First-principles data

crystal & case & theory & remark & result \\
\hline
stepped Mo(321) with one Mo atom at a depth of 0.7 Å replaced by Sn & - & RPBE on rescaled rev-vdW-DF2 geometries & the same calculation in rev-vdW-DF2 missed its lab check on pure metals; run without spin, though it may be magnetic & substitutional defect formation energy with chemical potentials from solid α-Sn and solid Mo -1.31 eV; segregation energy E$_{seg}$ with respect to the same type of site at a depth of 4.0 Å (negative if this site is favoured) -2.13 eV \\
Mo in place of one Si atom in the top plane of the Si-terminated NiSi2(111) surface & Mo relaxes off the site & rev-vdW-DF2 & - & perpendicular height of molybdenum measured from the outermost atoms of the clean surface -2.25 Å; off-centre displacement of the molybdenum atom 2.25 Å; shortest Mo–Si distance 2.46 Å; shortest Mo–Ni distance 2.76 Å; Bader charge on Mo 0.17 e; max. host atom displacement 0.26 Å \\
added W atom in a-W$_{50}$Si$_{20}$N$_{30}$ & relaxation started from the biggest holes in the network, averaged over sites & r²SCAN & this method missed its lab check; a learned potential made the glass; the glass settled further at some sites; other atoms move most in some hops; single hops understate the barrier to diffusion & lowest barrier for a single hop 1.74 eV; solution energy at the saddle point of the lowest-barrier hop, relative to bulk W 2.36 eV \\
H_fcc/Ru(0001) at θ_H = 1 & N atom (in C8H25N4Ti, which has no bond to the surface; bonded to 2 C and Ti; one of 3 alike) of reacted Ti(NMe2)4 (turned into C8H25N4Ti (with H from the slab, with no bond to the surface)), coverage 0.99 × 10¹⁴ cm⁻² & r²SCAN ΔSCF on r²SCAN+rVV10 geometries & its lab check passed, but had no case like this; other products may be lower; the hole is probably overscreened in this small cell; a charge-transfer final state, so the main line may lie higher & E$_{B}$(N 1s) (E$_{F}$ = 0, calibrated to one experimental line) 399.08 eV \\